reaction Ir(EtCp)(cod)* → Ir(cod)* + (EtCp)* on Ir(100), cod: 1,5-cyclooctadiene / harmonic transition-state theory on RPBE//rev-vdW-DF2 (remark: DFT didn't follow the whole path; the reactant is unbound in this method, so this means little) / log10 k_fwd (s⁻¹) at 200 °C 10.2 / log10 k_fwd (s⁻¹) at 300 °C 10.7 / log10 k_fwd (s⁻¹) at 400 °C 11.0
hydrogen loss from adsorbed CH₃CH (CH₃CH* → CH₂CH* + H*) on the Si/Ti-terminated C54-TiSi₂(131) slab with bulk axes a < b < c / harmonic transition-state theory on rev-vdW-DF2 (remark: this method missed its lab check on barriers) / log10 k_fwd (s⁻¹) at 200 °C 7.1 / log10 k_fwd (s⁻¹) at 300 °C 8.1 / log10 k_fwd (s⁻¹) at 400 °C 8.8 / log10 of the backward rate constant in site⁻¹ s⁻¹ at 300 °C and unit coverages 9.2
reaction Ru(C2H5)Cp(CO)2* → Ru(CH3CH)Cp(CO)2* + H* on Ru(10-15) precovered with 11.8 H per nm², simulation cell of 1.69 nm² in the surface plane / harmonic transition-state theory on RPBE//rev-vdW-DF2 (remark: may be too fast, as any rise to the separated fragments isn't counted; the reactant is unbound in this method, so this means little) / log10 k_fwd (s⁻¹) at 200 °C 13.0 / log10 k_fwd (s⁻¹) at 300 °C 13.1 / log10 k_fwd (s⁻¹) at 400 °C 13.1
decomposition of surface-bound CH₃CH₂OH to surface-bound CH₂CH₂OH and H on Mo(110) with 5.3 coadsorbed I atoms per nm², simulation cell of 1.12 nm² in the surface plane / harmonic transition-state theory on RPBE//rev-vdW-DF2 (remark: the layer rearranges into a higher form than its reference, and a lower one may exist; the barrier may be too high, as the path starts above the reactants' lowest state; the reactant is unbound in this method, so this means little) / log10 k_fwd (s⁻¹) at 200 °C -5.4 / log10 k_fwd (s⁻¹) at 300 °C -2.5 / log10 k_fwd (s⁻¹) at 400 °C -0.4